Computed values

According to rev-vdW-DF2, AlAsS4 (space group I-4) has a volumetric mass density of 2.72 g cm⁻³ and a ΔE vs. competing phases of 105 meV/atom.
According to rev-vdW-DF2, the calcium indium arsenide CaIn2As2 (space group R-3m, no. 166) has a volumetric mass density of 5.17 g cm⁻³, a ΔE vs. competing phases of -30 meV/atom and a DOS at the Fermi level of 0.01 per eV per atom.
At the r2SCAN+rVV10 level, ordered Cs0.75K2.25OI (space group P4/mmm, no. 123) shows a volumetric mass density of 3.45 g cm⁻³ and a cohesive energy of the solid of 2.81 eV/atom.
At the rev-vdW-DF2 level, the sodium calcium copper oxide NaCaCu2O4 (space group Amm2, no. 38) shows a volumetric mass density of 4.25 g cm⁻³, a ΔE vs. competing phases of 62 meV/atom and a DOS at the Fermi level of 0.23 per eV per atom.